Calculated properties

Crystal	Symmetry	Case	measured	Theory	Calculated electronic band gap [eV]
monoclinic ordered In0.25Al0.75As	Pm	-	-	B3LYP	2.23
PtSTe	-	two-dimensional structure	-	HSE06	0.00
monoclinic ordered Ba0.5Sr0.5TiO3	Cm	-	Ba0.5Sr0.5TiO3 (alloy, Pm-3m): optical gap = 3.96 eV (film)	HSE06	3.51
rhombohedral ordered GaAl0.5In0.5O3	R3	-3% biaxial strain in the (0001) plane, other dimensions held	-	GLLB-SC	5.20